First-principles data

Ga2InPAs2 (I-4m2) by GFN1-xTB (tight binding) (remark: without LO-TO splitting) => highest phonon wavenumber at q = 0 (without LO–TO splitting) 320 1/cm
hcp aluminium (#194), +3% [1-100]/[11-20] shear strain by LDA (remark: without LO-TO splitting) => highest phonon wavenumber at q = 0 (without LO–TO splitting) 313 1/cm
ZnGaAlO4 (#160) by CHGNet 0.3.0 (machine-learned potential) (remark: without LO-TO splitting) => highest phonon wavenumber at q = 0 (without LO–TO splitting) 650 1/cm
Ni3PtGe4 (#6) by PET-OMat-S (machine-learned potential) (remark: without LO-TO splitting) => highest phonon wavenumber at q = 0 (without LO–TO splitting) 266 1/cm
PTaO4 (#65) by PET-OMAD-S (machine-learned potential) (remark: without LO-TO splitting) => highest phonon wavenumber at q = 0 (without LO–TO splitting) 767 1/cm
ordered CdS0.25Se0.25Te0.5 (#6), (001) biaxial strain, ε = -1.5% by PBEsol (remark: without LO-TO splitting) => highest phonon wavenumber at q = 0 (without LO–TO splitting) 264 1/cm
CdSnMg2O4 (Imm2) by MACE-MPA-0 (machine-learned potential) (remark: without LO-TO splitting) => highest phonon wavenumber at q = 0 (without LO–TO splitting) 560 1/cm
HfNbCN (P4/mmm) by SevenNet-l3i5 (machine-learned potential) (remark: without LO-TO splitting) => highest phonon wavenumber at q = 0 (without LO–TO splitting) 550 1/cm